DFT results

| Compound | Space group | System | Theory | Remark | Result | lab value |
|---|---|---|---|---|---|---|
| Nb0.5Cr0.5 | Im-3m | random alloy | r2SCAN | - | formation energy per atom 0.19 eV per atom | - |
| rhombohedral SbSiTe₃ | R3̄ | self-trapped electron | r2SCAN+rVV10 | no self-trapped carrier was found | self-trapping energy 0.00 eV | - |
| hexagonal ordered W₀.₅Mo₀.₅S₂ | P6̄m2 | Re_W | r2SCAN+rVV10 with HSE06 band edges | - | donor level (+/0) above Ev 1.09 eV; donor level (+/0) below Ec 0.28 eV | - |
| SrₓBa₁₋ₓWO₄ (x = 0.1) | I4₁/a | random alloy | r2SCAN | - | formation energy per atom -2.88 eV per atom | - |
| Al2CS | I-42d | - | r2SCAN with HSE06 band edges | - | Fermi-level limit for hole doping measured upward from the top of the valence band 1.15 eV; depth of the n-type pinning level below EC -0.78 eV | - |
| orthorhombic Al₆Fe | Cmcm | dilute P solute | r2SCAN | it replaces Al; with a chemical potential of 0.0 eV for the replaced atom | solution energy referenced to the solute's elemental chemical potential 0.54 eV | - |
| triclinic nickel metavanadate | - | Vac_V⁰, Wyckoff position 2i (0.45, 0.71, 0.47), V-rich limit | r2SCAN+U | - | E_f 10.16 eV | - |
| orthorhombic calcium selenogallate | Fddd | V_Ga, Wyckoff position 32h (0.08, 0.3, 0.25) | r2SCAN with HSE06 band edges | further charges may be stable | zero-phonon line energy E_ZPL for capture of an electron by the defect with charge -2 1.19 eV; reorganisation energy λ for electron capture by a centre of charge -2 0.48 eV; average phonon energy for electron capture in charge state -2 21 meV; lower bound on the Huang–Rhys factor S for electron capture in charge state -2 23.1; classical nonradiative multiphonon (NMP) barrier for electron capture in charge state -2 0.26 eV; PL band maximum ħω_max for radiative capture of a CBM electron in charge state -2 0.71 eV | - |
| delafossite LaCuO2 | R-3m | (11-20) surface, ending in LaCuO2 over LaCuO2, from the bulk band edges | r2SCAN | - | electron affinity (EA) 1.19 eV | - |
| Mg30CdZnO32 | P4/mmm | (001) surface, ending in Mg8O7 over O, from the bulk band edges | r2SCAN | - | electron affinity (EA) 0.38 eV | - |
| 10H-ZnS | P63mc | (10-10) surface, ending in Zn3S3 over Zn4S4, from the bulk band edges | HSE06 | - | electron affinity (EA) 3.57 eV | ZnS (zincblende, F-43m): electron affinity 3.9 eV |
| alpha-quartz germanium dioxide | P3₁21 | nearest-neighbor Y_Ge–V_O pair | HSE06 | - | metastable donor level (+/0) above Ev 3.74 eV; metastable donor level (+/0) below Ec 1.72 eV | - |